Formula	Symmetry	System	Functional	Remark	Work function [eV]	expt.
dhcp aluminum	P6_3/mmc	(0001)-oriented surface, 16.5 Å film	LDA	-	4.19	Al (phase not stated): work function = 4.25 eV (average of many determinations)
hexagonal PtAg	P-6m2	(11-20)-oriented surface, 7.0 Å film	PBEsol+SOC	-	4.50	-
TaMoSe4	-	sheet	r2SCAN	-	5.60	-
tetragonal PtNiSi2	P4mm	(1 1 0)-oriented surface, 9.2 Å film	LDA	-	5.11	-
L10 NiFe	P4/mmm	(110) surface, 5.2 Å film	PBEsol	-	4.76	-
cobalt	-	(0001) surface slab, about 14 Å thick, with Fe for the outermost Co	PBEsol	-	5.04	-
HfSn2Te5Se	-	sheet	r2SCAN	doubtful	5.51	-
tetragonal CuSnO2	P4mm	ultrathin sheet, 2 layers	PBE+D3(BJ)	-	5.12	-